Computed values

[DFT-HSE06] Pt(IO3)4 [P-1]: calculated VBM–CBM gap = 3.36 eV
[DFT-HSE06] Mn4OF8 [Cc]: calculated VBM–CBM gap = 2.83 eV